Calculated properties

HSE06 predicts that substitutional Ni on the Ga site in α-gallium nitride (charge 0, spin 3/2, about C3v symmetry, nucleus: Ga with 4 N at 1.95 Å, 5.18 Å from the atom with the most spin) (remark: the isotropic part lacks core polarization) has an isotropic ⁶⁹Ga hyperfine coupling a of -1.62 MHz and an axial ⁶⁹Ga hyperfine coupling b (A∥ = a + 2b) of 0.04 MHz.